| compound | space group | case | experiment | theory | remark | result |
|---|---|---|---|---|---|---|
| KBaHgBi | F-43m, #216 | - | - | PET-MAD-S 1.6 (machine-learned potential) | - | heat of formation -0.76 eV/atom |
| calcium titanate-type MgAl2O4 | - | uniaxial [100] strain of +0.75% | - | PBEsol | - | strain-induced change in total energy 0.679 meV atom⁻¹; tension-positive uniaxial stress 3.356 GPa |
| CdZn4SSe4 | R3m, #160 | - | - | MACE-MPA-0 (machine-learned potential) | - | bulk modulus B0 53 GPa |
| YCd2SbO6 | R3, #146 | - | - | DD-r²SCANH | - | calculated minimum direct band gap 4.510 eV |
| zinc-blende GaN | F-43m | +1.5% uniaxial strain along [111] | unstrained GaN (zincblende, F-43m): band gap 3.3 eV (0 K) | PBEsol | - | calculated minimum direct band gap 1.609 eV |
| AuAl | Pm-3m, #221 | - | - | PBEsol | - | near-Fermi-level density of states (DOS, window half-width ≈ 0.2 eV) 0.364 states/eV per atom; average Fermi velocity 10.33 10⁵ m/s |
| NaCaAlH6 | F-43m, #216 | - | - | PBEsol | - | frequency of the lowest Γ-point optical mode (negative values denote imaginary frequencies) -283.9 cm^-1; average ε∞ 4.449; direction-averaged n(0) 2.109; double refraction (ne − no) 0.000 |
| W4Mo3 | R3m, #160 | - | - | EAM (force field) | - | cell volume per atom 15.9 A^3/atom |
| Sr2ZnGa3 | Cm | - | - | HSE03 | - | calculated band-gap energy 0.00 eV |
| Li2GaBS4 | I-4, #82 | - | - | r²SCAN | - | crystal density 2.654 g/cm3; mean nearest-neighbour distance 2.107 Å; a 5.475 Å; unit-cell parameter c 9.297 Å; ⟨dNN⟩ (Ga site, 4-fold coordination) 2.284 Å |
| Sc2Se3 | C2/m | - | Sc2Se3 (Fddd): band gap 2.13 eV | r²SCANh | - | calculated band-gap energy 1.64 eV |
| Cd4ZnSeTe4 | I-4m2, #119 | -2.25% isotropic strain within the (001) plane | - | LDA | - | cell volume per atom 30.7 A^3/atom |
| GdSnO | P4/nmm, #129 | - | - | r²SCAN | - | polycrystalline shear wave velocity 1.981 km s⁻¹; Debye temperature ΘD from the average sound velocity 239.9 K |
| GaPOS3 | P1 | +2.4% uniaxial strain along [001] | - | LDA | - | calculated band-gap energy 2.82 eV |
| Nb6ReAl | Pm-3, #200 | - | - | r²SCAN | - | dimensionless electron–phonon coupling λel-ph 0.389; electron mean free path λ (300 K) 4.711 nm |
| Pb2Zn3STe4 | R3m, #160 | - | - | PET-OMAD-S+D3(BJ) (machine-learned potential) | - | cell volume per atom 30.4 A^3/atom |
| LaPdMnGe2 | I-4m2, #119 | - | - | HSE06 | - | frequency of the lowest Γ-point optical mode (negative values denote imaginary frequencies) 81.87 cm^-1 |
| Li2Ba2ZrS5 | C2/m | -0.5% biaxial strain in the (001) plane | - | GW (G0W0 from r²SCAN) | - | calculated minimum direct band gap 2.709 eV |
| CaO | - | -2% isotropic strain within the (111) plane | unstrained CaO (Fm-3m): density 3.25 g/cm³ (298 K); unstrained CaO (sodium chloride structure, Fm-3m): a = 4.8 Å (298 K) | r²SCAN | - | a 4.764 Å; crystal density 3.446 g/cm3; mean nearest-neighbour distance 2.382 Å; shortest Ca–neighbor distance in the first coordination shell 2.382 Å; d_max from Ca to its first coordination shell 2.382 Å; (111) out-of-plane strain 1.170 % |
| AuSn2In | I4/mmm, #139 | - | - | PET-OMAD-S (machine-learned potential) | doubtful: it relaxed to a cell whose proportions differ from the given one's by over 8%; without LO-TO splitting | highest-frequency Γ mode without LO–TO splitting 130 cm^-1 |
| Pt8NiPd | P4/m, #83 | under biaxial strain of +1.6% in the (001) plane, other dimensions fixed | - | HSE06 | - | near-Fermi-level density of states (DOS, window half-width ≈ 0.2 eV) 0.494 states/eV per atom; spin polarization P close to the Fermi level -42.84 %; maximum site-projected spin moment 1.509 μB |
| LuTiSbO6 | P312, #149 | - | - | SevenNet-0 (machine-learned potential) | - | bulk modulus B0 149 GPa |
| Mg4Mn4Sn3Ge | I4mm, #107 | - | - | LDA | - | calculated band-gap energy 0.00 eV |
| ScTe2 | C2/m, #12 | - | - | PBEsol | - | cell volume per atom 25.9 A^3/atom |
| Pt6GaSb | Fm-3m, #225 | - | - | r²SCAN | - | heat of formation -0.31 eV/atom |
| Ta4Nb2C5N | Cm, #8 | - | - | r²SCAN | - | average nearest-neighbor distance around N (CN = 6) 2.265 Å; average nearest-neighbor distance around C (CN = 6) 2.261 Å |
| Ga5Al2As4Sb3 | R3m | - | - | r²SCAN | - | heat of formation -0.35 eV/atom |
| NaCuHgSnS4 | I-4, #82 | - | - | AM05 | - | heat of formation -0.43 eV/atom |
| Mg2Cd2ZnTe5 | R3m, #160 | [0001], [1-100] shear strain component = +3.38% | - | PBEsol | - | frequency of the lowest Γ-point optical mode (negative values denote imaginary frequencies) 19.38 cm^-1 |
| IrAl5 | Pmmm, #47 | - | - | LDA | - | near-Fermi-level density of states (DOS, window half-width ≈ 0.2 eV) 0.374 states/eV per atom |
| InBNAs | Amm2 | - | - | PET-OMat-S+D3(BJ) (machine-learned potential) | - | bulk modulus B0 68 GPa |
| In2Al2AsSb3 | P-4m2, #115 | - | - | TM | - | cell volume per atom 29.8 A^3/atom |